Compound  Space group  Case  Theory  Remark  Result
orthorhombic MoTi3C3N  Amm2  -  DFT (PBEsol)  -  volume 9.8 Å³ per atom
hexagonal AlNbZrC  P-6m2  -  hybrid DFT (HSE06)  -  lowest optical phonon at the zone centre (negative if imaginary) 79.61 cm⁻¹
Sc2HfPt2  P-3m1  -  PET-MAD-S 1.6 (machine-learned potential)  -  lowest optical phonon at the zone centre (negative if imaginary) 105.2 cm⁻¹
trigonal TiW5N6  P3m1  -  PBEsol+DMFT  -  largest lasting moment of a d shell in the paramagnet 0.000 μB; largest instantaneous moment of a d shell 1.371 μB; mass enhancement of the quasiparticles 1.007
ZnP2  I4122  -  PET-OMAD-S (machine-learned potential)  -  elastic constant C44 56.72 GPa; Poisson's ratio (Hill average) 0.246
monoclinic GaSc3Ca2Te8  Pm  -  rSCAN  doubtful: it includes the strain energy of another functional's geometry  energy of formation -1.21 eV per atom
monoclinic TaLuS4  C2/c  +1% [001] uniaxial strain  optB88-vdW  -  volume 21.0 Å³ per atom
LiBO2  I-42d  -  r2SCAN+D3(BJ)-ATM  -  static permittivity 7.6